Relaxed structures from a DFT study of Cr on B's site in Al7BN8 (Cm)

They can include metastable forms and reference structures, such as a clean host or a free molecule. Learned potentials proposed many of the starting structures, and made any amorphous part.

A periodic cell (Al42B5CrN48, charge +1, net moment 2 μB), relaxed in DD-RSH-CAM:
96
Lattice="9.7657 0 0.0055 4.8829 -9.1373 0.0027 -0.0177 0 -10.5579" pbc="T T T"
Al 4.999 -6.083 -10.542
N 12.894 -6.094 -10.535
Al 9.882 -3.054 -10.539
N 8.011 -3.044 -10.537
N 3.119 0 -10.526
Al 5.004 0 -10.54
Al 7.357 -7.605 -9.715
N 10.379 -7.585 -9.656
Al 12.251 -7.585 -9.667
Al 2.48 -4.618 -9.65
N 5.496 -1.552 -9.659
Al 7.367 -1.553 -9.67
Al 2.475 -1.534 -9.717
N 5.481 -7.634 -9.634
N 10.365 -4.594 -9.627
N 5.483 -4.543 -9.63
Al 7.363 -4.521 -9.647
N 10.364 -1.504 -9.631
Al 4.889 -7.57 -7.875
N 7.981 -7.572 -7.892
Al 9.909 -7.578 -7.879
Al 4.947 -4.589 -7.856
Al 9.83 -4.549 -7.854
N 3.098 -1.566 -7.895
Al 5.026 -1.56 -7.882
Al 9.771 -1.568 -7.873
N 12.756 -7.489 -7.8
N 3.03 -4.735 -7.798
N 7.914 -4.404 -7.795
N 7.871 -1.649 -7.802
N 5.536 -6.099 -6.994
N 10.592 -6.072 -7
B 12.213 -6.087 -6.992
Al 7.37 -6.01 -6.973
Al 2.487 -3.128 -6.976
N 5.709 -3.065 -7.003
B 7.33 -3.05 -6.994
N 10.419 -3.038 -6.991
N 0.677 -0.001 -7.014
Cr 2.555 0 -7.014
N 5.476 0 -6.99
Al 7.356 0 -6.975
N 12.746 -6.094 -5.401
N 7.863 -3.044 -5.404
Al 4.875 -6.091 -5.274
N 8.008 -6.093 -5.252
N 3.125 -3.045 -5.255
Al 9.758 -3.046 -5.271
Al 9.892 -6.087 -5.247
Al 5.009 -3.051 -5.25
Al 0.067 0 -5.215
N 3.031 0 -5.209
Al 4.94 0 -5.215
N 7.971 0 -5.242
N 5.496 -4.597 -4.359
Al 7.376 -4.593 -4.36
Al 2.494 -4.545 -4.363
N 10.379 -4.54 -4.356
N 5.487 -7.592 -4.348
N 10.386 -7.621 -4.338
Al 12.259 -7.634 -4.347
Al 7.365 -7.538 -4.291
Al 2.482 -1.601 -4.294
N 5.504 -1.517 -4.34
Al 7.376 -1.504 -4.349
N 10.37 -1.545 -4.346
Al 4.956 -7.624 -2.563
Al 9.85 -7.594 -2.56
Al 4.963 -4.559 -2.58
Al 9.845 -4.578 -2.577
Al 4.967 -1.544 -2.563
Al 9.839 -1.513 -2.56
N 12.807 -7.744 -2.509
N 7.929 -7.47 -2.485
N 7.926 -4.694 -2.522
N 3.044 -4.444 -2.525
N 3.045 -1.668 -2.488
N 7.926 -1.394 -2.511
N 5.715 -6.088 -1.733
B 7.347 -6.075 -1.713
N 10.437 -6.082 -1.711
Al 12.272 -6.089 -1.699
B 2.464 -3.064 -1.716
N 5.554 -3.054 -1.714
Al 7.39 -3.049 -1.702
N 10.598 -3.049 -1.73
N 0.671 0 -1.714
Al 2.507 0 -1.7
N 5.713 0.001 -1.736
B 7.345 -0.001 -1.72
N 7.869 -6.065 -0.14
N 2.986 -3.074 -0.142
N 7.874 -0.001 -0.128
Al 9.77 -6.082 -0.005
Al 4.888 -3.056 -0.008
Al 0.003 0 -0.004

A periodic cell (Al42B5CrN48, net moment 3 μB), relaxed in DD-RSH-CAM:
96
Lattice="9.7657 0 0.0055 4.8829 -9.1373 0.0027 -0.0177 0 -10.5579" pbc="T T T"
Al -0.003 0.001 -10.556
Al 5 -6.085 -10.538
N 12.893 -6.093 -10.535
Al 9.881 -3.055 -10.538
N 8.011 -3.046 -10.537
N 3.115 -0.002 -10.51
Al 5.002 -0.001 -10.537
Al 7.365 -7.584 -9.696
N 10.389 -7.586 -9.665
Al 12.255 -7.586 -9.663
Al 2.48 -1.565 -9.715
N 5.514 -1.552 -9.675
Al 7.376 -1.551 -9.67
N 5.481 -7.63 -9.631
Al 2.481 -4.617 -9.644
N 10.364 -4.595 -9.624
N 5.479 -4.541 -9.627
Al 7.362 -4.519 -9.639
N 10.362 -1.509 -9.634
N 3.132 -1.733 -7.978
Al 4.892 -7.591 -7.859
Al 9.884 -7.555 -7.889
N 8.006 -7.445 -7.931
Al 4.938 -4.593 -7.851
Al 5.004 -1.597 -7.903
Al 9.775 -1.553 -7.861
N 12.742 -7.5 -7.799
N 3.024 -4.774 -7.792
Al 9.821 -4.551 -7.848
N 7.908 -4.376 -7.789
N 7.86 -1.645 -7.803
N 5.532 -6.098 -6.992
N 10.596 -6.071 -6.995
B 12.212 -6.096 -6.998
Al 7.372 -5.997 -6.979
Al 2.489 -3.151 -6.995
N 5.717 -3.073 -6.999
B 7.331 -3.046 -7.001
N 10.415 -3.044 -6.991
N 0.633 -0.005 -7.021
Cr 2.617 -0.011 -7.036
N 5.417 -0.008 -6.997
Al 7.329 -0.005 -6.974
N 12.75 -6.095 -5.395
N 7.869 -3.037 -5.397
Al 4.878 -6.092 -5.274
N 3.122 -3.04 -5.259
Al 5.006 -3.046 -5.253
Al 9.764 -3.041 -5.272
Al 4.954 -9.134 -5.24
Al 9.8 -9.133 -5.188
N 12.839 -9.136 -5.239
N 8.005 -6.084 -5.247
Al 9.888 -6.086 -5.247
N 7.931 -9.119 -5.108
N 5.497 -4.593 -4.359
Al 7.378 -4.586 -4.363
Al 2.496 -4.542 -4.369
N 10.381 -4.539 -4.356
N 5.48 -7.59 -4.346
N 10.397 -7.611 -4.331
Al 12.263 -7.632 -4.345
Al 7.368 -7.545 -4.288
Al 2.488 -1.577 -4.296
N 5.512 -1.521 -4.335
Al 7.379 -1.501 -4.347
N 10.367 -1.54 -4.345
Al 4.957 -7.625 -2.565
Al 9.847 -7.588 -2.56
Al 4.963 -4.561 -2.582
Al 9.845 -4.575 -2.58
Al 4.964 -1.545 -2.563
Al 9.842 -1.51 -2.563
N 12.808 -7.745 -2.503
N 7.925 -7.452 -2.47
N 7.928 -4.685 -2.525
N 3.045 -4.45 -2.534
N 3.043 -1.676 -2.479
N 7.927 -1.389 -2.506
N 5.558 -9.135 -1.711
Al 7.395 -9.134 -1.689
N 10.592 -9.135 -1.733
B 12.23 -9.135 -1.713
N 5.712 -6.086 -1.732
B 7.352 -6.077 -1.708
N 10.438 -6.077 -1.71
Al 12.274 -6.089 -1.699
B 2.47 -3.065 -1.716
N 5.556 -3.057 -1.715
Al 7.392 -3.046 -1.701
N 10.595 -3.049 -1.732
N 2.985 -3.089 -0.169
N 12.767 -9.136 -0.126
N 7.868 -6.053 -0.148
Al 9.769 -6.082 -0.003
Al 4.885 -3.055 -0.009

A periodic cell (Al42B5CrN48, charge -1, net moment 4 μB), relaxed in DD-RSH-CAM with forces of up to 0.12 eV/Å left:
96
Lattice="9.7657 0 0.0055 4.8829 -9.1373 0.0027 -0.0177 0 -10.5579" pbc="T T T"
Al 0.007 0 -10.555
Al 5.001 -6.081 -10.539
N 12.895 -6.088 -10.533
Al 9.884 -3.057 -10.535
N 8.012 -3.05 -10.536
N 3.118 0 -10.524
Al 5.003 0 -10.54
Al 7.37 -7.578 -9.702
N 10.409 -7.59 -9.681
Al 12.262 -7.586 -9.667
Al 2.487 -1.56 -9.705
Al 7.379 -1.551 -9.67
N 5.525 -1.548 -9.685
N 5.477 -7.626 -9.637
Al 2.481 -4.612 -9.637
N 10.361 -4.599 -9.621
N 5.478 -4.539 -9.624
Al 7.363 -4.525 -9.634
N 10.36 -1.511 -9.634
N 8.054 -7.329 -8.028
N 3.17 -1.808 -8.031
Al 4.881 -7.595 -7.858
Al 9.88 -7.544 -7.905
Al 4.997 -1.595 -7.908
Al 9.764 -1.543 -7.856
N 12.729 -7.491 -7.804
N 3.02 -4.783 -7.786
Al 4.933 -4.587 -7.846
Al 9.816 -4.552 -7.843
N 7.903 -4.355 -7.783
N 7.846 -1.646 -7.807
N 5.533 -6.096 -6.997
N 10.604 -6.067 -6.994
B 12.212 -6.094 -7.007
Al 7.379 -5.999 -6.996
Al 2.496 -3.139 -7
N 5.72 -3.071 -6.997
B 7.328 -3.044 -7.009
N 10.416 -3.042 -6.995
N 0.53 0 -7.02
Cr 2.594 -0.001 -7.038
N 5.41 -0.001 -6.992
Al 7.33 -0.001 -6.969
N 12.758 -6.1 -5.391
N 7.876 -3.038 -5.394
Al 4.885 -6.098 -5.278
N 8.005 -6.091 -5.251
Al 9.888 -6.091 -5.252
N 3.123 -3.046 -5.255
Al 5.006 -3.047 -5.255
Al 9.768 -3.04 -5.275
Al 0.062 0 -5.247
Al 4.908 0 -5.172
N 7.942 -0.001 -5.227
N 3.088 0 -4.951
N 5.499 -4.596 -4.36
Al 7.38 -4.589 -4.372
Al 2.497 -4.549 -4.375
N 10.382 -4.542 -4.357
N 5.477 -7.592 -4.341
Al 7.372 -7.558 -4.279
N 10.407 -7.602 -4.325
Al 12.264 -7.631 -4.341
Al 2.489 -1.58 -4.282
N 5.524 -1.536 -4.329
Al 7.381 -1.507 -4.344
N 10.36 -1.546 -4.339
Al 4.958 -7.624 -2.564
Al 9.84 -7.586 -2.563
Al 4.961 -4.563 -2.584
Al 9.843 -4.575 -2.582
Al 4.958 -1.552 -2.566
Al 9.842 -1.514 -2.562
N 12.809 -7.748 -2.497
N 7.92 -7.432 -2.457
N 7.927 -4.675 -2.537
N 3.045 -4.463 -2.54
N 3.037 -1.706 -2.46
N 7.928 -1.39 -2.499
N 5.709 -6.083 -1.734
B 7.358 -6.074 -1.705
N 10.438 -6.076 -1.709
Al 12.274 -6.09 -1.696
B 2.475 -3.064 -1.708
N 5.555 -3.061 -1.712
N 10.592 -3.054 -1.731
Al 7.391 -3.048 -1.699
N 0.678 0 -1.717
Al 2.516 0 -1.704
N 5.707 0 -1.742
B 7.35 -0.001 -1.716
N 7.863 -6.043 -0.169
N 2.98 -3.095 -0.173
N 7.894 0 -0.131
Al 9.763 -6.088 0
Al 4.88 -3.051 -0.003

A periodic cell (Al42B5CrN48, charge -2, net moment 5 μB), relaxed in DD-RSH-CAM with forces of up to 0.12 eV/Å left:
96
Lattice="9.7657 0 0.0055 4.8829 -9.1373 0.0027 -0.0177 0 -10.5579" pbc="T T T"
Al 4.855 -3.041 -10.551
Al 5.002 -6.077 -10.538
Al 9.738 -6.098 -10.548
N 12.895 -6.08 -10.533
N 8.013 -3.058 -10.536
Al 9.885 -3.061 -10.535
Al 0.012 0 -10.549
N 3.123 0 -10.537
Al 5.006 0 -10.543
Al 7.374 -7.592 -9.68
N 10.417 -7.597 -9.686
Al 12.262 -7.58 -9.665
Al 7.379 -1.558 -9.668
Al 2.491 -1.546 -9.684
N 5.534 -1.541 -9.689
N 5.476 -7.62 -9.64
Al 2.482 -4.602 -9.63
N 10.36 -4.603 -9.621
N 5.477 -4.535 -9.624
Al 7.365 -4.534 -9.627
N 10.359 -1.517 -9.637
N 8.104 -7.274 -8.057
N 3.221 -1.865 -8.061
Al 4.867 -7.58 -7.861
Al 9.893 -7.571 -7.891
Al 5.011 -1.567 -7.894
Al 9.75 -1.557 -7.859
N 12.724 -7.456 -7.813
N 3.016 -4.78 -7.781
Al 4.927 -4.572 -7.844
Al 9.81 -4.566 -7.841
N 7.898 -4.358 -7.779
N 7.842 -1.681 -7.817
Cr 2.499 -0.003 -7.068
N 5.534 -6.086 -6.998
N 10.608 -6.068 -6.99
B 12.208 -6.097 -7.023
Al 7.384 -6.015 -6.998
Al 2.501 -3.123 -7.002
N 5.726 -3.071 -6.993
N 10.417 -3.051 -6.997
B 7.324 -3.042 -7.025
N 0.314 0.001 -7.023
N 5.521 -0.001 -6.993
Al 7.421 -0.001 -6.963
N 12.764 -6.101 -5.38
N 7.882 -3.036 -5.384
Al 4.888 -6.102 -5.279
Al 9.889 -6.091 -5.255
N 3.125 -3.053 -5.252
Al 5.007 -3.047 -5.258
Al 9.771 -3.036 -5.277
N 8.007 -6.085 -5.248
Al 0.046 0 -5.24
Al 4.914 0 -5.211
N 7.934 0 -5.184
N 3.119 0 -4.92
Al 2.499 -4.552 -4.376
N 5.5 -4.597 -4.358
Al 7.382 -4.586 -4.373
N 10.383 -4.541 -4.356
N 5.48 -7.593 -4.339
Al 7.378 -7.567 -4.296
N 10.405 -7.597 -4.326
Al 12.257 -7.628 -4.333
Al 2.496 -1.571 -4.299
N 5.523 -1.541 -4.33
Al 7.374 -1.511 -4.336
N 10.364 -1.545 -4.337
Al 4.96 -7.623 -2.564
Al 9.832 -7.588 -2.57
Al 4.959 -4.561 -2.584
Al 9.842 -4.577 -2.582
Al 4.95 -1.55 -2.574
Al 9.844 -1.515 -2.562
N 12.81 -7.745 -2.487
N 7.914 -7.426 -2.46
N 7.927 -4.672 -2.537
N 3.044 -4.466 -2.54
N 3.031 -1.712 -2.463
N 7.929 -1.393 -2.49
N 5.705 -6.081 -1.734
B 7.358 -6.078 -1.703
N 10.433 -6.079 -1.706
Al 12.271 -6.088 -1.692
B 2.475 -3.059 -1.706
N 5.55 -3.058 -1.71
N 10.588 -3.057 -1.731
Al 7.388 -3.049 -1.695
N 0.678 0 -1.716
Al 2.518 0 -1.712
N 5.708 0 -1.747
B 7.353 -0.001 -1.709
N 7.857 -6.048 -0.174
N 2.975 -3.09 -0.177
N 7.9 0 -0.128

A periodic cell (Al42B5CrN48, charge -3, net moment 4 μB), relaxed in DD-RSH-CAM:
96
Lattice="9.7657 0 0.0055 4.8829 -9.1373 0.0027 -0.0177 0 -10.5579" pbc="T T T"
N 7.977 -9.129 -10.502
N 7.987 -3.058 -10.52
Al 9.859 -3.041 -10.534
Al 4.977 -0.014 -10.539
Al 7.361 -7.571 -9.695
N 10.396 -7.596 -9.7
Al 12.257 -7.591 -9.736
Al 2.476 -4.611 -9.707
N 5.505 -1.555 -9.664
Al 2.474 -1.541 -9.659
N 5.471 -7.62 -9.637
N 10.351 -4.593 -9.644
N 5.476 -4.546 -9.624
Al 7.358 -4.54 -9.63
Al 7.36 -1.566 -9.639
N 10.345 -1.502 -9.62
N 8.036 -7.339 -8.015
N 3.153 -1.779 -7.974
Al 4.866 -7.581 -7.861
Al 9.87 -7.544 -7.922
N 12.722 -7.507 -7.882
N 3.01 -4.763 -7.869
Al 9.811 -4.551 -7.862
Al 4.982 -1.586 -7.887
Al 4.919 -4.594 -7.849
N 7.895 -4.36 -7.777
N 7.839 -1.65 -7.778
Al 9.756 -1.544 -7.845
B 12.215 -6.089 -7.076
N 5.402 -9.131 -7.015
Cr 7.46 -9.12 -7.012
N 10.296 -9.126 -6.99
Al 12.217 -9.106 -6.955
N 5.52 -6.092 -6.978
N 10.578 -6.063 -7.041
Al 7.365 -6.004 -6.976
Al 2.495 -3.162 -6.983
N 5.712 -3.069 -6.993
B 7.328 -3.041 -6.993
N 10.411 -3.047 -6.995
N 12.721 -6.103 -5.615
N 7.884 -3.033 -5.391
Al 9.917 -6.091 -5.263
Al 9.785 -3.053 -5.263
Al 4.931 -9.133 -5.233
Al 9.811 -9.125 -5.161
N 12.818 -9.095 -5.204
Al 4.818 -6.1 -5.229
N 8.019 -6.093 -5.247
N 3.118 -3.093 -5.231
Al 4.996 -3.054 -5.244
N 3.1 -0.013 -4.959
N 5.499 -7.612 -4.355
N 5.517 -4.584 -4.367
Al 7.386 -4.592 -4.359
N 10.399 -4.55 -4.357
Al 7.38 -7.566 -4.274
N 10.424 -7.595 -4.328
Al 12.325 -7.494 -4.265
Al 2.56 -4.685 -4.292
Al 2.493 -1.602 -4.272
N 5.519 -1.536 -4.328
Al 7.38 -1.487 -4.335
N 10.357 -1.546 -4.338
Al 4.857 -7.568 -2.594
Al 9.875 -7.599 -2.562
Al 4.862 -4.621 -2.61
Al 9.877 -4.564 -2.579
Al 4.933 -1.573 -2.56
Al 9.819 -1.492 -2.555
N 7.941 -7.431 -2.453
N 7.946 -4.693 -2.527
N 7.912 -1.469 -2.494
N 12.746 -7.966 -2.399
N 2.978 -4.235 -2.43
N 3.019 -1.63 -2.445
Al 12.346 -6.089 -1.901
N 5.535 -9.1 -1.72
Al 7.375 -9.1 -1.694
N 5.742 -6.085 -1.721
B 7.366 -6.077 -1.71
N 10.466 -6.077 -1.731
N 5.529 -3.097 -1.718
Al 7.367 -3.093 -1.697
B 2.472 -2.996 -1.686
N 10.553 -3.007 -1.711
B 7.339 -0.073 -1.696
N 5.671 -0.049 -1.723
N 7.88 -6.047 -0.164
N 12.908 -6.089 -0.061
N 2.968 -3.037 -0.129
N 7.879 -0.056 -0.092
Al 4.889 -9.132 0.001
Al 5.005 -6.083 0
Al 9.785 -6.088 -0.033
Al 4.866 -3.055 -0.006
